Simulation summary

Calculations on the decomposition of adsorbed Rh(cyclo[C(CHCH3)CHCHCHCH])(1,5-cyclooctadiene) to adsorbed Rh(1,5-cyclooctadiene) and adsorbed cyclo[C(CHCH3)CHCHCHCH] on the (211) surface of rhodium (cod: 1,5-cyclooctadiene) with harmonic transition-state theory on rev-vdW-DF2 (remark: this method missed its lab check on barriers; a bond is so stretched that an adsorbate may be little more than its pieces; an adsorbate's ring lies on the surface, and has nearly left its metal) yield a decadic logarithm of the forward rate coefficient in s⁻¹ at 200 °C of 9.7, a decadic logarithm of the forward rate coefficient in s⁻¹ at 300 °C of 10.1 and a decadic logarithm of the forward rate coefficient in s⁻¹ at 400 °C of 10.5.